Computed values

## tungsten titanium oxide (WTiO₄) (P2₁2₁2, #18), (100)-oriented surface, 11.6 Å thick film
SOGGA results
density of states within about 0.2 eV of the Fermi level: 0.397 states/eV per atom

## ZrTi4N2 (R-3m), W substituting for Ti (site 2 of 2), 1 in 16
PBEsol+DMFT results
largest lasting moment of a d shell in the paramagnet: 0.170 μB
largest instantaneous moment of a d shell: 1.571 μB

## Mg₅In₆Al intermetallic (Immm, #71), Mg_{In}× center (next to 1 Al, 4 In and 7 Mg), 36-atom supercell
GGA-PBEsol results
density of states within about 0.4 eV of the Fermi level: 0.402 states/eV per atom

## MgZr intermetallic (P4/nmm, #129), (100)-oriented surface, 9.2 Å thick film
GGA-PBEsol results
surface energy: 1.5 J/m²

## PtCu3 (I4/mmm), (100) surface, 5.6 Å film
MACE-MPA-0 (machine-learned potential) results
surface energy: 1.5 J/m²

## Ni₄Al intermetallic (I4/m, #87), (001)-oriented surface, 3.5 Å thick film
GGA-PBEsol results
work function: 4.9 eV

## Mg2Ir5ZnB2 (P4/mbm), neutral Ir-on-Zn antisite, 40-atom cell, from the pure elements
BEEF-vdW results
remark: doubtful: it includes the strain energy of another functional's geometry
formation energy: 1.7 eV

## Ni7Ag2 (P-31m)
rVV10 results
density of states within about 0.4 eV of the Fermi level: 1.412 states/eV per atom
spin polarisation near the Fermi level: -60.48 %
largest spin moment on one atom: 0.601 μB

## nickel bismuth oxide (NiBiO₄) (I4₁md, #109), (110)-oriented surface, 4.7 Å thick film
GGA-PBEsol results
surface energy: 0.7 J/m²

## La₂SiBr₂ (C2/m, #12)
r²SCAN+D3(BJ) results
volume: 33 Å³ per atom

## LaRuSi2 (P21/m), (010) surface, 4.1 Å film
HSE results
remark: doubtful: it includes the strain energy of another functional's geometry
surface energy: 1.4 J/m²

## Cd₄ZnSeTe₄ (Cm, #8), (010)-oriented surface, 6.7 Å thick film
HSE results
ionization potential: 5.8 eV

## Pt4Se3S (P-1)
r²SCAN results
mean electron effective mass: 0.55 electron masses

## strontium calcium antimonide (SrCaSb) (I4/mmm, #139), Pb_{Sb} center, 1 of 10 replaced
MVS results
net spin moment of the cell: 1 μB
largest spin moment on one atom: 0.010 μB

## VWTaC3 (P3m1), Sn substituting for V, 1 in 4
r²SCAN results
substitution energy: 5.4 eV

## Ti4NbCN4 (R-3m), P substituting for N (next to 6 Ti), 8.33% P
HSE results
density of states within about 0.4 eV of the Fermi level: 0.302 states/eV per atom

## TiTaCu intermetallic (P4/nmm, #129)
GGA-PBEsol results
remark: without LO-TO splitting
highest zone-center phonon frequency: 259 cm⁻¹

## NbTeS (P2/m)
LAK results
calculated band gap: 0.0 eV

## ZrV2B2 (I4/mmm), (100) surface, 8.5 Å film
GGA-PBEsol results
surface energy: 3.4 J/m²

## beryllium zinc sulfide (BeZnS₂) (Pmn2₁, #31), (010)-oriented surface, 14.5 Å thick film
DFT-LDA results
ionization potential: 6.2 eV

## Ti₆WIr₅ intermetallic (Cmmm, #65)
vdW-DF2 results
density of states within about 0.4 eV of the Fermi level: 0.936 states/eV per atom

## TiRhCoZn intermetallic (F-43m, #216), (110)-oriented surface, 6.2 Å thick film
r²SCAN results
mean distance to the nearest neighbour: 2.455 Å
distance between the film's outermost nuclei: 4.674 Å
shortest distance between two atoms: 2.398 Å

## MnPd₁₄Ag intermetallic (P4/mmm, #123), V_{Pd}× center (site 1 of 5), 32-atom supercell
r²SCAN results
density of states within about 0.4 eV of the Fermi level: 1.114 states/eV per atom
spin polarisation near the Fermi level: -17.12 %
net spin moment of the cell: 16.67 μB
largest spin moment on one atom: 4.309 μB

## indium gallium selenide (InGaSe₃) (C2/m, #12)
r²SCAN+D3(BJ) results
mean electron effective mass: 0.15 electron masses

## Sn₂GeSi (Cm, #8), Ge_{Si}× center (site 1 of 3), 24-site supercell, all Δμ = 0 relative to the elemental phases
DFT-LDA results
remark: doubtful: it includes the strain energy of another functional's geometry
formation energy: -0.2 eV

## zirconium molybdenum boride (ZrMo₂B₄) (Immm, #71), (010)-oriented surface, 8.2 Å thick film
r²SCAN+D3(BJ)-ATM results
density of states within about 0.2 eV of the Fermi level: 0.435 states/eV per atom

## K3Cl2I (P-3m1), (11-20) surface, 6.9 Å film
r²SCAN results
calculated band gap: 4.2 eV

## Ge₇C (P-43m, #215)
PET-OMAD-S (machine-learned potential) results
bulk modulus: 82 GPa

## lanthanum rhodium selenide (LaRh₆Se₈) (R-3, #148)
r²SCAN results
density of states within about 0.4 eV of the Fermi level: 0.424 states/eV per atom

## Mg₂PdSn₂ intermetallic (I4₁/amd, #141), (001)-oriented surface, 19.6 Å thick film
HISS results
calculated band gap: 0.0 eV

## Sr2PdCuAs4 (Amm2)
r²SCAN results
volume: 22 Å³ per atom

## cesium lithium cadmium oxide (CsLiCdO₂) (P-1, #2), (010)-oriented surface, 11.2 Å thick film
HSEsol results
remark: doubtful: it includes the strain energy of another functional's geometry
surface energy: 0.6 J/m²